Computed values

compound	space group	system	method	remark	result
In3Sb2As	No. 139	under uniaxial strain of -0.8% in the [110] direction	PET-OMat-S (machine-learned potential)	-	ΔE vs. the undeformed cell 0.546 meV/atom; σ (uniaxial, tension positive) -0.805 GPa
LaSc3As4Se4	No. 6	(010) in-plane biaxial strain of +2.25%	HSE06	-	calculated direct gap Eg,dir 1.048 eV; ΔE vs. the undeformed cell 8.491 meV/atom; average of the two in-plane principal stresses (tension taken as positive) 2.854 GPa
Sc4H11F	No. 8	-	AM05	doubtful: it includes the strain energy of another functional's geometry	formation energy -0.77 eV/atom
CoAgAl6	No. 160	-	r2SCAN	-	electronic density of states near the Fermi level (within about 0.2 eV) 0.345 states/eV per atom; near-EF spin polarization -5.68 %; max. atomic spin moment ms 1.623 μB
BaZrHf2O7	C2	-	SevenNet-0 (machine-learned potential)	-	lowest optical phonon frequency at Γ (imaginary shown as negative) 27.56 1/cm
YIr2Zn3	No. 191	-	r2SCAN	-	atomic volume 16.7 Å3/atom
Pd2Zn3	No. 164	(0001) in-plane biaxial strain of +1%	SevenNet-0 (machine-learned potential)	-	ΔE vs. the undeformed cell 1.588 meV/atom; average of the two in-plane principal stresses (tension taken as positive) 1.538 GPa
C20H24N4O10	No. 2	-	GW (G₀W₀@r²SCAN)	-	calculated band gap 4.26 eV
Lu2ZnNi2	No. 71	-	HSE06	-	atomic volume 17.6 Å3/atom
alpha-krypton(II) fluoride	-	under 4 GPa pressure	SevenNet-l3i5+D3(BJ) (machine-learned potential)	-	lowest optical phonon frequency at Γ (imaginary shown as negative) 149.9 1/cm
B4BiAsSb2	No. 38	-	HSE06	-	atomic volume 17.3 Å3/atom
Cs2Sr2PAs	No. 99	-	PBEsol	-	elastic stiffness c33 34.88 GPa; elastic stiffness c44 4.25 GPa; Poisson's ratio (Voigt–Reuss–Hill average) 0.309; aggregate compressional wave velocity VP 2.824 km s⁻¹; polycrystalline transverse sound velocity 1.483 km s⁻¹; Debye temperature from elastic constants 146.0 K
Mg3Cu2Cd2P4	P-3m1	-	PBEsol	-	formation energy -0.32 eV/atom
Rh4AuSn3	No. 123	-	BEEF-vdW	-	atomic volume 17.2 Å3/atom
Ti2MoSiGe5	No. 5	-	rev-vdW-DF2	-	calculated band gap 0.00 eV
NiAs-type scandium monotelluride	No. 194	-1.5% (10-10) biaxial strain, out-of-plane dimension fixed	PBEsol	-	electronic density of states near the Fermi level (within about 0.2 eV) 0.755 states/eV per atom; ΔE vs. the undeformed cell 6.670 meV/atom; average of the two in-plane principal stresses (tension taken as positive) -2.799 GPa
MoCu3	No. 223	-	r2SCAN	-	atomic volume 13.4 Å3/atom
CsBe4As3	No. 123	under uniaxial strain of +3% in the [001] direction	HSE06	-	calculated direct gap Eg,dir 1.393 eV; mh* (harmonic average over directions) 0.275 m_0; ΔE vs. the undeformed cell 3.591 meV/atom; σ (uniaxial, tension positive) 2.040 GPa
BaLaNO	No. 160	(0001) in-plane biaxial strain of -1.6%	PBEsol	-	mh* (harmonic average over directions) 1.038 m_0; ΔE vs. the undeformed cell 6.047 meV/atom; average of the two in-plane principal stresses (tension taken as positive) -3.052 GPa
NiMn2TiO6	No. 146	-	HSE06	doubtful	average electron effective mass 3.46 m_0
WFe2AuN	P4/mmm	on the lattice of CrFe2AuN	PBEsol+DMFT	-	calculated band gap 0.00 eV
Sc2Al3SiGe	No. 2	P-1-ordered, unlike-pair fraction 100%	PBEsol	-	atomic volume 17.0 Å3/atom
TaNbVN3	No. 156	-	r2SCAN	-	atomic volume 10.1 Å3/atom
Ba2SrV2O8	No. 166	-	PBEsol	-	average electron effective mass 1.86 m_0